DFT results

Compound, System, Theory, Proportion of Ir 6s character in the vertically ionised molecular orbital [%], Proportion of Ir 5d character in the vertically ionised molecular orbital [%], r.m.s. radius of the orbital that loses an electron on vertical ionisation [Å]
gaseous Ir(CNMe), name: (methyl isocyanide)iridium, ωB97M-V//ωB97X-D3(BJ), 53, 43, 1.5